IrCo2Al (Immm), (010) surface plane, 4.1 Å film by GGA-PBEsol => WF 4.88 eV
CoFe (Cmmm), (100) surface plane, 5.6 Å film by GGA-PBEsol => WF 4.25 eV
η2-AlCu (C2/m), (100) surface, 15.9 Å film by GGA-PBEsol => WF 4.08 eV
TaNbAsP (Imm2), (100) surface plane, 8.4 Å film by r²SCAN => WF 4.75 eV
HfZrSi2, (001) thin film, about 12 Å thick (on the ordered crystal's own axes), with Ti for the outermost Zr by GGA-PBE => WF 3.48 eV
molybdenum tetraboride (Immm), (110) surface plane, 15.2 Å film by revPBE => WF 4.95 eV
TaWO4 (Cmmm), (010) surface plane, 3.6 Å film by LDA => WF 5.40 eV
marcasite iron ditelluride (Pnnm), (010) surface plane, 12.3 Å film by LDA (remark: doubtful) => WF 4.93 eV